First-principles data

InGaZnO₄ in the amorphous state, O atom (bonded to 1 In, 1 Ga and 1 Zn at 1.83 to 2.17 Å), defect-free, quenched sample 1; r2SCAN with semicore states (remark: such values missed their lab check; a learned potential made the glass); ¹⁷O quadrupole coupling C_Q (eQV_zz/h) 5.60 MHz
Ge atom dissolved interstitially in amorphous Al₂O₃, mean over cells' lowest sites; DD-PBE0 on r2SCAN geometries (remark: not checked against measurements; a learned potential made the glass); (4+/2+) charge transition level above the VBM 3.07 eV; (2+/0) charge transition level above the VBM 4.87 eV
Ag in Fm-3m, free-standing 1.23 nm thick (100) film, 6 atomic layers, 300 K, current along [011]; DFT (r2SCAN) (remark: not checked against measurements); ballistic conductance per unit width 13.6 G₀/nm; Sharvin conductance per unit area 0.854 ×10¹⁵ S/m²; ballistic conductance per unit area relative to bulk 0.942; relative conductivity σ/σ_bulk (constant-τ approximation, same τ for both) 0.893
gaseous FeI2(CO)4⁻, doublet, anion of: tetracarbonyldiiodoiron; ωB97X-D3(BJ); maximum bond angle θ(C-Fe-I) 91 degrees; bond angle ∠(I–Fe–I) 180 degrees
hydroxylated monoclinic HfO₂(001), with 7.6 bridging OH per nm², after replacing 3.8 OH per nm² by Br, reaction OH(surface) + HBr(g) → Br(surface) + H2O(g), 1.05 nm² cell; HSE06//r2SCAN+rVV10 (remark: not checked against measurements); average reaction energy from zero to this coverage 0.00 eV; mean differential reaction energy over the coverage step from 1.9 per nm² to this coverage 0.04 eV
the reaction SiFI* → SiI* + F* on Ni-terminated δ-Ni2Si(100) (axes b < a < c); harmonic transition-state theory on rev-vdW-DF2 (remark: this method missed its lab check on barriers; a bond is so stretched that an adsorbate may be little more than its pieces); lg(k_rev/s⁻¹) at 300 °C, site-normalised, unit coverages 8.1
HfAl₃ in I4/mmm, #139, substitutional N impurity at the Al site, the 2b Al site, D022 structure; LAK + defect scattering theory (remark: not checked against measurements); direction-averaged residual resistivity per atomic percent in the dilute limit 41.1 μΩ cm per at.%
SnO₂ (P42/mnm) doped on the Sn site at an atomic ratio Mo/(Mo + Sn) = 3.12% (8.6×10²⁰ cm⁻³), periodic array of neutral dopants, at the undoped r2SCAN lattice, no spin-orbit coupling; LAK on r2SCAN geometries (remark: not checked against measurements); electron–dopant coupling strength (RMS matrix element × cell volume, Δk = 0.66 Å⁻¹, 1.28 eV from the CB edge) 76 eV Å³
NiSi in Pnma, #62, chemical (antisite) disorder, long-range order parameter 0.90, where 1 is ordered and 0 random; LDA on PBEsol geometries; density of states at the Fermi level 0.31 states/(eV atom); per-atom energy increase over the pristine crystal 0.095 eV/atom
Rh(111) (clean surface), C atom (in C2H6In; bonded to 3 H and In; one of 2 alike) of the adsorbed product of the step InMe3 → InMe2* + Me*, coverage 1.01 per nm²; r2SCAN on r2SCAN+rVV10 geometries (remark: the product may have lower forms); atoms-in-molecules (AIM) charge on C in the ground state -0.41 e; q_Bader(C) with the core hole (hole charge included) -1.21 e; Bader electrons gained by the adsorbate upon core-hole creation (overestimates the charge transfer) 0.59; spread of initial-state C 1s binding-energy shifts over like sites (maximum minus minimum) 0.13 eV
Bi(OtBu)3 adsorbed on hydroxylated α-Al2O3(0001), with 15.3 bridging OH per nm², coverage 0.73 per nm², intact; r2SCAN+rVV10; net charge of the adsorbed species by Bader partitioning 0.00 e; shift in the local vacuum level above the surface upon adsorption 0.63 eV
amorphous HfO₂ on single-layer WSe₂, O atom (bonded to 4 Hf at 2.05 to 2.82 Å; 6.6 Å into the amorphous HfO2 from the interface) in a stack; PBEsol ΔSCF on HSE06+D3(BJ) geometries (remark: atoms' shifts narrowly missed their lab check; one small model of the interface); core-level shift (CLS) of O 1s from its mean binding energy at interior sites of the amorphous HfO₂ 0.05 eV; initial-state (IS) term of the O 1s core-level shift (CLS) with the mean line inside the amorphous HfO₂ taken as zero 0.09 eV; O 1s final-state shift vs. the mean BE inside the a-HfO₂ layer -0.04 eV
the third transition state in the aqueous cleavage of the Si-N bond of Si(NH2)3-N(CH3)2 (a cluster model of SiCN) by water (helped by H3PO4), 3 further explicit waters, etchant at 1 mol/L, associative path; at this point: Si-O forms and H transfer; B3LYP-D4/C-PCM; interatomic distance r(Si-N) for the bond to the departing group 1.984 Å; magnitude of the imaginary wavenumber 144 cm^-1; silicon–oxygen separation along the forming bond 2.406 Å; angle θ between the incipient bond and the bond to the leaving group (LG) 96 degrees
SiCl₂I₂/PtSi(011), Si-terminated, axes b < a < c; detailed balance with unit sticking on rev-vdW-DF2 (remark: this method missed its lab check on binding energies; a pose with a barely broken bond is lower; some starts fell apart, so it may be short-lived); base-10 logarithm of the desorption rate constant in s⁻¹ at 200 °C 11.7; base-10 logarithm of the desorption rate constant in s⁻¹ at 300 °C 12.5; base-10 logarithm of the desorption rate constant in s⁻¹ at 400 °C 13.1
gas-phase reaction [Al(SMe)3]2 → 2 Al(SMe)3; a collision-limit estimate on CCSD(T)//PBE0-D3(BJ) (remark: not checked against measurements); log10 of the upper-bound first-order rate constant (s⁻¹) in the high-pressure limit at 200 °C 1.7; log10 of the upper-bound first-order rate constant (s⁻¹) in the high-pressure limit at 300 °C 4.8; log10 of the upper-bound first-order rate constant (s⁻¹) in the high-pressure limit at 400 °C 6.9
Si(100)-(2×1), with one H on each dimer atom, inhibitor layer of aniline (bound by aniline → C6H6N* + H*, opening a bond of the surface), 1.18 nm² cell; rev-vdW-DF2//r2SCAN+rVV10 (remark: r2SCAN+rVV10 missed its lab check on layers' densities and losses; this layer may not form); saturation coverage θ_sat (filled until no sites remain or further molecules gain over 0.5 eV less than the first) 3.4 molecules per nm²
Ir(111) (clean surface), O atom (bonded to O, and to Ir of the surface; one of 2 alike) of intact adsorbed O2, coverage 0.98 per nm²; r2SCAN ΔSCF on r2SCAN+rVV10 geometries (remark: not checked against measurements); O 1s binding energy shift relative to O bonded to 2 H in gas-phase H₂O, with the work function of the adsorbate-free surface added -3.65 eV; initial-state O 1s CLS vs O bonded to 2 H in H₂O(g), after adding Φ of the adsorbate-free surface 2.92 eV; relaxation contribution to the O 1s chemical shift relative to O bonded to 2 H in the free H₂O molecule, after addition of the adsorbate-free substrate's work function -6.57 eV
In-Ga-Zn oxide (amorphous, 2:1:1 metal atomic ratio), O atom (bonded to 2 In, 1 Ga and 1 Zn; 3.23 Å from the defect) at interstitial H (charge +1; as a hydroxyl; nearest metals Ga at 2.4 Å, In at 2.5 Å, Zn at 2.6 Å, In at 2.6 Å and Zn at 3.0 Å); LAK on r2SCAN geometries (remark: such values missed their lab check; a learned potential made the glass); ¹⁷O quadrupole coupling C_Q (eQV_zz/h) -3.11 MHz
the reaction CH3CCH2* → CH3CCH* + H* on Al-terminated Al3Ti(110); optB88-vdW//rev-vdW-DF2 (remark: the same calculation in rev-vdW-DF2 missed its lab check); forward barrier Ea,fwd, referenced to the adsorbed reactant 0.51 eV
CH₃O(ads) on Mo(110), 1.12 nm² cell; rev-vdW-DF2 (remark: the surface itself rearranges; at best metastable in rev-vdW-DF2; a forced packing, past saturation); Ē_f per adsorbate (θ = 13.4 nm⁻², zero of energy: CH₄(g), H₂O(g), H₂(g)) 0.79 eV
gas-phase dissociation AlMe2F → AlMeF + CH3; r2SCAN-D4//ωB97X-D3(BJ) (remark: not checked against measurements); bond dissociation energy at 0 K 3.28 eV
an isolated pair of neutral As and Xe atoms, lowest electronic state found, relative to the separate atoms; scalar-relativistic Hartree-Fock (remark: not checked against measurements); energy relative to the separated atoms at R = 3.5 Å 0.234 eV; energy relative to the separated atoms at R = 3.75 Å 0.121 eV
amorphous HfO₂/amorphous InGa₃Zn₂O₈ heterostructure, Ga atom (bonded to 5 O at 1.85 to 2.21 Å; 6.8 Å into the amorphous InGa3Zn2O8 from the interface) in a stack; PBEsol ΔSCF on HSE06 geometries (remark: atoms' shifts narrowly missed their lab check; one small model of the interface); core-level shift (CLS) of Ga 2p from its mean binding energy at interior sites of the amorphous InGa₃Zn₂O₈ 0.30 eV; initial-state (IS) term of the Ga 2p core-level shift (CLS) with the mean line inside the amorphous InGa₃Zn₂O₈ taken as zero 0.29 eV; Ga 2p final-state shift vs. the mean BE inside the a-InGa₃Zn₂O₈ layer 0.01 eV
bare CoSi2(111), ending in a Si-Co-Si trilayer, C atom (bonded to 3 F and C; 2.7 Å above the adsorbate-free surface's top heavy atom) of intact adsorbed hexafluoroacetylacetone (enol), coverage 0.91 per nm²; r2SCAN ΔSCF on r2SCAN+rVV10 geometries (remark: not checked against measurements); core-level C 1s binding-energy shift (relative to C bonded to 3 F and C in gaseous Hhfac, 1.32, 1.34, 1.35 and 1.54 Å from its heavy neighbours, after adding the adsorbate-free surface's work function) -2.07 eV; initial-state part of the C 1s shift (relative to C bonded to 3 F and C in gaseous Hhfac, 1.32, 1.34, 1.35 and 1.54 Å from its heavy neighbours, after adding the adsorbate-free surface's work function) 0.12 eV; final-state (screening) part of the C 1s shift (relative to C bonded to 3 F and C in gaseous Hhfac, 1.32, 1.34, 1.35 and 1.54 Å from its heavy neighbours, after adding the adsorbate-free surface's work function) -2.19 eV